Simulation summary

| Compound | Space group | System | Functional | Result |
|---|---|---|---|---|
| tetragonal YScIn₂N₄ | P4mm | -2% (001) biaxial strain | vdW-DF3-opt1 | total energy per atom referenced to zero strain 10.13 meV atom⁻¹; ⟨σ∥⟩ (tension positive) -6.332 GPa |
| orthorhombic ZrRhNiCu | Pmmm | uniaxial strain ε = +4.5% along [001] | PET-OMAD-S (machine-learned potential) | total energy per atom referenced to zero strain 16.17 meV atom⁻¹; stress along the uniaxial loading direction (positive for tension) 8.044 GPa |
| triclinic ordered Mo₀.₇₅W₀.₂₅O₃ | P1 | under biaxial strain of +3% in the (001) plane, other dimensions fixed | PET-OMAD-S (machine-learned potential) | total energy per atom referenced to zero strain 6.657 meV atom⁻¹; ⟨σ∥⟩ (tension positive) 2.718 GPa |
| rhombohedral Pb₃Sn₂S₄Se | R3m | -1.6% (0001) biaxial strain | PET-OMAD-S (machine-learned potential) | total energy per atom referenced to zero strain 2.139 meV atom⁻¹; ⟨σ∥⟩ (tension positive) -0.847 GPa |
| trigonal Pb₄Cd₂Se₅Te | P-3m1 | -0.75% (0001) biaxial strain | WC | total energy per atom referenced to zero strain 0.783 meV atom⁻¹; ⟨σ∥⟩ (tension positive) -0.613 GPa |
| tetragonal Ba₃In₂O₆ | I4/mmm | under +1.5% shear between [110] and [001] | PBEsol | total energy per atom referenced to zero strain 0.463 meV atom⁻¹; τ 0.580 GPa |
| SiSe2 | I-42d | +3.6% biaxial strain in the (001) plane, other dimensions held | PBEsol | total energy per atom referenced to zero strain 7.408 meV atom⁻¹; ⟨σ∥⟩ (tension positive) 1.283 GPa |
| Cs2La2SSe3 | P3m1 | +1.5% biaxial strain in the (0001) plane | PBEsol | total energy per atom referenced to zero strain 3.244 meV atom⁻¹; ⟨σ∥⟩ (tension positive) 1.008 GPa |